Computed values

When a Sb atom (in C4H11N2Sb; bonded to 2 N, and to O of the surface) of the adsorbed product of the step O-Sb(NMe2)2* + H → O-Sb(NMe2)(NMeCH2)* + H2 (earlier: Sb(NMe2)3 binds at O-H and loses NMe2 as HNMe2) on α-cristobalite SiO₂(101) slab with single (Q3) silanols at a coverage of 4.9 nm⁻² (coverage 0.61 per nm²) is calculated with HSE06 ΔSCF on r²SCAN+rVV10 geometries (remark: not checked against measurements; the product may have lower forms; less sure, as electrons probably drifted into a level that the hole pulls down), the core-level Sb 3d5/2 binding-energy shift (relative to Sb bonded to 3 N in gaseous Sb(NMe2)3) is 0.97 eV.